First-principles data

Q: What does r2SCAN+rVV10 give for CaInBr3 (Cmcm)?
A: The isochoric specific heat at 298 K is 0.308 J/(g K).

Q: What does DFT-r2SCAN give for monoclinic HfO2 (P2_1/c)?
A: The percent change of axes for 1 percent of volume (a) is 0.41, the percent change of axes for 1 percent of volume (b) is 0.08 and the percent change of axes for 1 percent of volume (c) is 0.54.

Q: What does r2SCAN+rVV10 give for Ba2InAlSe5 (Cmc2_1) (at 300 K)?
A: The lattice thermal conductivity (a) is 1.5 W/(m K), the lattice thermal conductivity (b) is 0.56 W/(m K) and the lattice thermal conductivity (c) is 0.78 W/(m K).

Task: estimate the r2SCAN + SOC result for Cu2GaAlSe2S2 (C2).
Answer: undoped Seebeck coefficient (best conducting, 900 K) -549 μV/K, undoped Seebeck coefficient (second, 900 K) -552 μV/K and undoped Seebeck coefficient (third, 900 K) -574 μV/K